DFT results

Within r2SCAN, O vacancy with added F near the amorphous SiO₂/amorphous InGaZnO₄ interface (3.3 Å into the amorphous InGaZnO4 from interface 1) (remark: one site in one model; includes a wider rearrangement of the stack; a lower structure may be missing; not checked against measurements) is found to have a defect passivation energy, F₂ molecule reference, mid-gap Fermi level of amorphous InGaZnO₄ (negative = energy released) of -3.26 eV and an energy change on passivation from HF, evolving 1/2 H₂, with the Fermi level at midgap of amorphous InGaZnO₄ (exothermic < 0) of -0.45 eV.